First-principles data

Crystal; System; Method; Remark; Zn 1s BE shift (initial state only) vs. mean Zn BE of the defect-free film [eV]; Zn 1s BE shift (initial state only, same atom, defective minus pristine) [eV]
amorphous 1:3:6 indium-gallium-zinc oxide; "Zn atom (bonded to 4 O; 3.68 Å from the defect) at an O vacancy (charge 0; the missing O was bonded to 2 Ga and 1 Zn; nearest metals Ga at 1.0 Å, Ga at 2.0 Å, Zn at 2.4 Å, Zn at 3.1 Å and Zn at 3.6 Å)"; r²SCAN; "not checked against measurements; a learned potential made the glass; with the core hole its sign may differ"; 0.46; -0.23
amorphous Ga-Zn-O with Ga:Zn = 1:1; "Zn atom (bonded to 5 O; 2.65 Å from the defect) at interstitial H (charge +1; as a hydroxyl; nearest metals Zn at 2.3 Å, Ga at 2.6 Å, Ga at 2.6 Å, Zn at 2.6 Å and Zn at 2.7 Å)"; r²SCAN; "not checked against measurements; a learned potential made the glass; without the cell's charged background, about 0.2 eV higher per unit of positive charge; with the core hole its sign may differ"; 0.42; 0.18
amorphous 2:1:3 indium-gallium-zinc oxide; "Zn atom (bonded to 5 O; 2.06 Å from the defect) at an O vacancy (charge +2; the missing O was bonded to 1 In and 3 Zn; nearest metals Zn at 1.9 Å, Zn at 2.1 Å, In at 2.5 Å, Zn at 2.6 Å and Zn at 3.1 Å)"; r²SCAN; "not checked against measurements; a learned potential made the glass; without the cell's charged background, about 0.2 eV higher per unit of positive charge; with the core hole its sign may differ"; -0.25; 0.29
amorphous In-Zn oxide (In:Zn = 1:3); "Zn atom (bonded to 4 O; 2.77 Å from the defect) at interstitial H (charge -1; as H on metal; nearest metals Zn at 1.6 Å, Zn at 1.7 Å, Zn at 2.8 Å, Zn at 3.1 Å and Zn at 3.2 Å)"; r²SCAN; "not checked against measurements; a learned potential made the glass; usually not the lowest form at this charge; includes a lasting rearrangement of the glass; without the cell's charged background, about 0.2 eV higher per unit of positive charge; with the core hole its sign may differ"; 0.13; 0.26
amorphous 2:1:2 indium-gallium-zinc oxide; "Zn atom (bonded to 4 O; 3.96 Å from the defect) at an O vacancy with one H 3.5 Å away (charge -1; as H on metal; the missing O was bonded to 2 In and 1 Zn; the metals nearest to the vacant site are In at 1.6 Å, Zn at 1.7 Å, Zn at 1.8 Å, In at 3.6 Å and Zn at 4.0 Å)"; r²SCAN; "not checked against measurements; a learned potential made the glass; metals trap two of the electrons, and in HSE06 such forms are almost never as stable as charge +1; without the cell's charged background, about 0.2 eV higher per unit of positive charge; with the core hole its sign may differ"; -0.17; 0.04
amorphous Ga-Zn-O with Ga:Zn = 2:1; "Zn atom (bonded to 4 O; 3.73 Å from the defect) at interstitial H (charge -1; as H on metal; nearest metals Ga at 1.6 Å, Ga at 2.7 Å, Zn at 2.8 Å, Zn at 3.0 Å and Ga at 3.0 Å)"; r²SCAN; "not checked against measurements; a learned potential made the glass; usually not the lowest form at this charge; includes a lasting rearrangement of the glass; without the cell's charged background, about 0.2 eV higher per unit of positive charge; with the core hole its sign may differ"; -0.20; -0.02
amorphous In-Zn-O with In:Zn = 2:1; "Zn atom (bonded to 4 O; 3.29 Å from the defect) at interstitial H (charge +1; as a hydroxyl; nearest metals In at 2.6 Å, In at 2.7 Å, In at 3.0 Å, In at 3.1 Å and In at 3.1 Å)"; r²SCAN; "not checked against measurements; a learned potential made the glass; includes a lasting rearrangement of the glass; without the cell's charged background, about 0.2 eV higher per unit of positive charge; with the core hole its sign may differ"; 0.04; 0.03
amorphous 1:1:4 indium-gallium-zinc oxide; "Zn atom (bonded to 4 O; 3.16 Å from the defect) at interstitial H (charge +1; as a hydroxyl; nearest metals Zn at 2.4 Å, Zn at 2.4 Å, Zn at 2.5 Å, Zn at 2.7 Å and In at 2.7 Å)"; r²SCAN; "not checked against measurements; a learned potential made the glass; without the cell's charged background, about 0.2 eV higher per unit of positive charge; with the core hole its sign may differ"; -0.13; -0.16
amorphous In-Zn oxide (In:Zn = 1:2); "Zn atom (bonded to 4 O; 3.80 Å from the defect) (the lower in shift of 2 such) at an O vacancy holding one H (charge +1; as H on metal; the missing O was bonded to 2 In and 2 Zn; nearest metals Zn at 1.9 Å, In at 2.0 Å, Zn at 2.3 Å, In at 2.4 Å and Zn at 3.3 Å)"; r²SCAN; "not checked against measurements; a learned potential made the glass; without the cell's charged background, about 0.2 eV higher per unit of positive charge; with the core hole its sign may differ"; -0.07; 0.02
amorphous In-Zn oxide (In:Zn = 1:1); "Zn atom (bonded to 4 O; 3.62 Å from the defect) at an O vacancy with one H 2.2 Å away (charge -1; as H on metal; the missing O was bonded to 2 In and 1 Zn; the metals nearest to the vacant site are Zn at 1.7 Å, In at 1.7 Å, In at 1.9 Å, Zn at 3.1 Å and Zn at 3.5 Å)"; r²SCAN; "not checked against measurements; a learned potential made the glass; it may ionize in a larger cell; metals trap two of the electrons, and in HSE06 such forms are almost never as stable as charge +1; without the cell's charged background, about 0.2 eV higher per unit of positive charge; with the core hole its sign may differ"; 0.26; 0.08
amorphous Ga-Zn-O with Ga:Zn = 1:5; "Zn atom (bonded to 4 O; 3.78 Å from the defect) at an O vacancy (charge +2; the missing O was bonded to 1 Ga and 3 Zn; nearest metals Zn at 1.8 Å, Zn at 2.1 Å, Zn at 2.3 Å, Ga at 2.5 Å and Zn at 3.2 Å)"; r²SCAN; "not checked against measurements; a learned potential made the glass; without the cell's charged background, about 0.2 eV higher per unit of positive charge; with the core hole its sign may differ"; 0.29; 0.30
amorphous Ga-Zn-O with Ga:Zn = 1:2; "Zn atom (bonded to 5 O; 3.76 Å from the defect) at an O vacancy with one H 2.6 Å away (charge -1; as H on metal; the missing O was bonded to 4 Zn; the metals nearest to the vacant site are Zn at 1.5 Å, Zn at 1.6 Å, Zn at 1.8 Å, Zn at 2.1 Å and Zn at 3.5 Å)"; r²SCAN; "not checked against measurements; a learned potential made the glass; metals trap two of the electrons, and in HSE06 such forms are almost never as stable as charge +1; without the cell's charged background, about 0.2 eV higher per unit of positive charge; with the core hole its sign may differ"; -0.52; 0.06
amorphous 1:4:1 indium-gallium-zinc oxide; "Zn atom (bonded to 5 O; 3.55 Å from the defect) at interstitial H (charge +1; as a hydroxyl; nearest metals Ga at 2.3 Å, Zn at 2.4 Å, Zn at 2.4 Å, Ga at 2.7 Å and Ga at 3.0 Å)"; r²SCAN; "not checked against measurements; a learned potential made the glass; without the cell's charged background, about 0.2 eV higher per unit of positive charge; with the core hole its sign may differ"; 0.30; 0.01
amorphous In-Zn-O with In:Zn = 1:5; "Zn atom (with a share of the trapped electrons; neighbours O at 1.95, 2.02 and 2.02 Å; nearest metal In at 2.55 Å; 4.16 Å from the defect) at interstitial H (charge -1; as a hydroxyl; nearest metals Zn at 2.4 Å, Zn at 2.4 Å, Zn at 2.7 Å, Zn at 2.7 Å and Zn at 3.0 Å)"; r²SCAN; "not checked against measurements; a learned potential made the glass; it may ionize in a larger cell; metals trap two of the electrons, and in HSE06 such forms are almost never as stable as charge +1; includes a lasting rearrangement of the glass; without the cell's charged background, about 0.2 eV higher per unit of positive charge; with the core hole its sign may differ"; 0.66; 0.58
amorphous 1:1:2 indium-gallium-zinc oxide; "Zn atom (bonded to 4 O; 2.55 Å from the defect) at interstitial H (charge -1; as a hydroxyl; nearest metals Zn at 2.5 Å, Zn at 2.6 Å, Ga at 2.7 Å, In at 2.9 Å and Zn at 3.0 Å)"; r²SCAN; "not checked against measurements; a learned potential made the glass; metals trap two of the electrons, and in HSE06 such forms are almost never as stable as charge +1; includes a lasting rearrangement of the glass; without the cell's charged background, about 0.2 eV higher per unit of positive charge; with the core hole its sign may differ"; 0.59; 0.60
amorphous 5:1:3 indium-gallium-zinc oxide; "Zn atom (bonded to 5 O; 3.41 Å from the defect) at interstitial H (charge +1; as a hydroxyl; nearest metals Ga at 2.5 Å, In at 2.6 Å, In at 2.6 Å, In at 2.9 Å and In at 3.1 Å)"; r²SCAN; "not checked against measurements; a learned potential made the glass; without the cell's charged background, about 0.2 eV higher per unit of positive charge; with the core hole its sign may differ"; -0.01; 0.06